Computed values

LaCoC in P21/c by DFT (r2SCAN) => absorption cross section per particle volume (C_abs/V) for a small sphere immersed in water, 400 to 700 nm 13 μm²/μm³, absorption cross section per particle volume (C_abs/V) for a small sphere immersed in water, 700 to 1350 nm 3.2 μm²/μm³
Y3Rh9B2As in P-3m1, trigonal by DFT (r2SCAN) => absorption cross section per particle volume (C_abs/V) for a small sphere immersed in water, 400 to 700 nm 14 μm²/μm³, absorption cross section per particle volume (C_abs/V) for a small sphere immersed in water, 700 to 1350 nm 2.7 μm²/μm³
SrIr5Zn7 in Imm2, orthorhombic by DFT (r2SCAN) => absorption cross section per particle volume (C_abs/V) for a small sphere immersed in water, 400 to 700 nm 18 μm²/μm³, absorption cross section per particle volume (C_abs/V) for a small sphere immersed in water, 700 to 1350 nm 5.1 μm²/μm³
LaHf2N3 in P-3m1, trigonal by DFT (r2SCAN) => absorption cross section per particle volume (C_abs/V) for a small sphere immersed in water, 400 to 700 nm 37 μm²/μm³, absorption cross section per particle volume (C_abs/V) for a small sphere immersed in water, 700 to 1350 nm 5.7 μm²/μm³
Ta5Nb6Rh in Cmmm, orthorhombic by DFT (r2SCAN) => absorption cross section per particle volume (C_abs/V) for a small sphere immersed in water, 400 to 700 nm 14 μm²/μm³, absorption cross section per particle volume (C_abs/V) for a small sphere immersed in water, 700 to 1350 nm 3.3 μm²/μm³
Hf3O in P6_322, hexagonal by DFT (r2SCAN) => absorption cross section per particle volume (C_abs/V) for a small sphere immersed in water, 400 to 700 nm 13 μm²/μm³, absorption cross section per particle volume (C_abs/V) for a small sphere immersed in water, 700 to 1350 nm 5.5 μm²/μm³
Ti2TaTe6 in C2/m by r2SCAN+rVV10 => absorption cross section per particle volume (C_abs/V) for a small sphere immersed in water, 400 to 700 nm 15 μm²/μm³, absorption cross section per particle volume (C_abs/V) for a small sphere immersed in water, 700 to 1350 nm 7.6 μm²/μm³
Zr4CNS2 in P-3m1 by DFT (r2SCAN) => absorption cross section per particle volume (C_abs/V) for a small sphere immersed in water, 400 to 700 nm 23 μm²/μm³, absorption cross section per particle volume (C_abs/V) for a small sphere immersed in water, 700 to 1350 nm 5.5 μm²/μm³
TiNb2V in P4/mmm by DFT (r2SCAN) => absorption cross section per particle volume (C_abs/V) for a small sphere immersed in water, 400 to 700 nm 12 μm²/μm³, absorption cross section per particle volume (C_abs/V) for a small sphere immersed in water, 700 to 1350 nm 5.0 μm²/μm³
Y2PdGe in Amm2, orthorhombic by DFT (r2SCAN) => absorption cross section per particle volume (C_abs/V) for a small sphere immersed in water, 400 to 700 nm 20 μm²/μm³, absorption cross section per particle volume (C_abs/V) for a small sphere immersed in water, 700 to 1350 nm 6.1 μm²/μm³
Sr2ScPt7P3 in I-4m2, tetragonal by DFT (r2SCAN) => absorption cross section per particle volume (C_abs/V) for a small sphere immersed in water, 400 to 700 nm 17 μm²/μm³, absorption cross section per particle volume (C_abs/V) for a small sphere immersed in water, 700 to 1350 nm 4.1 μm²/μm³
Ca2Cu6P5 in I4/mmm, tetragonal by DFT (r2SCAN) => absorption cross section per particle volume (C_abs/V) for a small sphere immersed in water, 400 to 700 nm 10 μm²/μm³, absorption cross section per particle volume (C_abs/V) for a small sphere immersed in water, 700 to 1350 nm 8.0 μm²/μm³